Calculated properties

BaRh2Cd (Pmmn, no. 59)
functional: PET-OMat-S (machine-learned potential)
atomic volume: 26.6 A^3/atom

Cd2HgZn2S5 (Cm)
functional: hybrid DFT (HSE06)
atomic volume: 23.2 A^3/atom

FeCu2In4 (Fmmm, no. 69)
functional: DFT (PBEsol)
atomic volume: 17.7 A^3/atom

Mn2Hf3S8 (C2/m)
functional: DFT (PBEsol)
remark: doubtful: two programs disagree under PBEsol
atomic volume: 20.2 A^3/atom

CsScS2 (P63/mmc)
functional: DFT (r2SCAN)
atomic volume: 25.9 A^3/atom

Zn2SnTe4 (Fmm2, no. 42)
functional: DFT (r2SCAN)
atomic volume: 32.4 A^3/atom

Rh4PdPt3O8 (R-3m)
functional: DFT (PBEsol)
atomic volume: 11.7 A^3/atom

Fe3In2Si3 (P-1, no. 2)
functional: DFT (PBEsol)
atomic volume: 13.7 A^3/atom

InMnI3 (C2/m)
functional: DFT (PBEsol)
remark: not the ground state
atomic volume: 37.8 A^3/atom

Mg2NiBr6 (C2/m)
functional: HSE06+D3
atomic volume: 26.4 A^3/atom

SbH4I (P4/nmm, no. 129)
functional: HSE06+D3
atomic volume: 17.7 A^3/atom

Mg2ZnV2O8 (C2/m, no. 12)
functional: DFT (r2SCAN)
atomic volume: 11.0 A^3/atom

NbCr5RuPd (Pmm2, no. 25)
functional: DFT (PBEsol)
atomic volume: 12.9 A^3/atom

Mg4YPt5 (P4/mmm, no. 123)
functional: DFT (PBEsol)
atomic volume: 16.6 A^3/atom

Co2Ni3 (C2/m)
functional: hybrid DFT (HSE06)
remark: doubtful: the cell isn't fully relaxed
atomic volume: 11.6 A^3/atom

CdHg4Se2S3 (C2)
functional: Stillinger-Weber (force field)
atomic volume: 26.2 A^3/atom